Calculated properties

| crystal | symmetry | system | method | remark | result |
|---|---|---|---|---|---|
| B2NP | P3m1 | - | DFT-r2SCAN | - | hole effective mass mh* harmonically averaged over directions 0.310 m0 |
| Al6GaIn | #71 | - | PBE+D3(BJ) | - | electronic density of states near the Fermi level (within about 0.4 eV) 0.400 states/eV per atom |
| 1T'-molybdenum(IV) telluride | - | ultrathin sheet, 1 layer | DFT (LDA) | - | electronic density of states near the Fermi level (within about 0.2 eV) 0.234 states/eV per atom |
| Al2Cr2MoNbC2 | #156 | - | DFT-r2SCAN | doubtful: the average over energy may be far from the value at the Fermi level itself, and can even change the other way | electronic density of states near the Fermi level (within about 0.4 eV) 0.592 states/eV per atom |
| ZrHf2S6 | #164 | neutral Zr vacancy (V_Zr), 36-atom cell | PBE+D3(BJ) | - | average displacement of first-nearest-neighbor atoms away from the defect site -0.037 Å; maximum change in position of a host atom 0.056 Å |
| PtMn | P4/mmm | - | WC | - | magnetization M 2.19 μ_B/atom |
| W3GeSi5 | Fmm2 | Ga substituting for Si (next to 3 Ge, 2 Si and 5 W), 1 in 15 | PW91 | - | electronic density of states near the Fermi level (within about 0.4 eV) 0.189 states/eV per atom |
| Zn3SSeTe | #156 | neutral Se vacancy (V_Se), 24-atom cell | HSE06@PBE | - | calculated maximum gap around the Fermi energy 1.218 eV; calculated E_gap (HOMO-LUMO) 1.218 eV |